At the CCSD(T)//ωB97X-D3(BJ) level, SiHI⁻ formation by electron attachment to gas-phase SiHBrI with loss of a neutral bromine atom (remark: not checked against measurements) shows a thermochemical threshold at 0 K of 1.07 eV.
At the r²SCAN+rVV10 level, the reaction Si-O + H2O → Si-OH + H-O of one molecule with one Si-O bond in borosilicate glass (BSG) with 4 B atoms per 15 Si atoms (Si₃₀B₈O₇₂ cell) (in the activated complex for reaction at Si in 4-fold O coordination, cleaving a typical 1.63 Å bond to O that links 2 Si at an angle of 140°) (remark: the glass is a bond-switching model) shows a net charge on the attacked Si by Bader partitioning of 3.26 e, a Bader charge of the leaving oxygen of -1.54 e, a Bader charge on the O atom of the molecule of -1.41 e and a transferred-H Bader charge of 0.66 e.
At the optB88-vdW//r²SCAN+rVV10 level, the reaction Si-H* + SnCl4 → Si-SnCl3* + HCl on H-terminated Si(110) (one H per top-layer Si atom) (cell footprint 1.25 nm²) (remark: not checked against measurements) shows a reaction energy before product desorption, relative to the separated reactants of -0.51 eV, a ΔE_rxn (separated reactants → separated products) of -0.20 eV and a desorption energy E_des of the gas-phase product of 0.32 eV.
According to RPBE//rev-vdW-DF2, COH(a) → CO(a) + H(a) on the (110) face of CsCl-prototype RuSi terminated by both Ru and Si has an activation energy from the adsorbed reactant of 0.62 eV.
At the ωB97M-V//r²SCAN+rVV10 level, the reaction Al(acac)2* + F* → Al vacancy + AlF(acac)2(g) at a top Al atom (originally bonded to 3 O and 3 F) on fluorinated α-Al2O3(0001), with 15.3 F per nm² (1.37 nm² cell) (remark: not checked against measurements; a state may be metastable) shows an energy required for desorption of the etch product of 2.14 eV.
According to r²SCAN+rVV10, the reaction Si-C + HF → Si-F + H-C of one molecule with one Si-C bond in hydrogenated amorphous silicon carbonitride (a-SiCN:H, 21 at.% H, Si₄₆N₃₂C₂₆H₂₈ cell) (avg. over 3 typical bond sites) (remark: this method missed its lab check on reaction energies; the glass is a bond-switching model; this glass's gap and easiest reactions may be those of defects; many such bonds gave no path) has a net reaction energy E_rxn (reference: molecule in vacuum and empty glass matrix, negative values favorable) of 0.06 eV.
At the ωB97M-V/SMD//B3LYP-D4 with no outer waters level, MoO₃(C₂H₄NO₂)(OH)²⁻ (aq) (distorted trigonal bipyramidal, singlet, ligand bound by 1 amine N; ligand, in any protonation state: glycinate) shows a partial charge on Mo from IAO population analysis of 1.83 e, an intrinsic atomic orbital charge on the glycinate ligand of -0.79 e, an average partial charge on an oxo oxygen atom from intrinsic atomic orbital analysis of -0.84 e, a net IAO charge on coordinated hydroxide of -0.54 e and a highest IAO charge on any H atom of 0.370 e.
According to LDA, Mg-doped monoclinic HfO₂ (P21/c) with Mg on 6.25% of cation sites and charge-compensating vacancies on 3.12% of O sites (epitaxially strained to the (111) plane of the polar phase at +2% biaxial strain, in its own lowest-energy orientation, single Hf₃₀Mg₂O₆₂ SQS) (remark: not checked against measurements) has a mean strain-clamped static permittivity, electronic plus ionic of 18.3, an ε⊥ at constant strain (long axis ≈55°, twofold axis ≈55° to the film normal, normal within the obtuse monoclinic angle) of 17.9, an ε∞ (mean) of 4.97, a minimum principal value of the static relative permittivity tensor at fixed strain of 15.6, a middle eigenvalue of the static dielectric tensor at fixed strain of 18.7 and a highest principal static relative permittivity at constant strain of 20.5.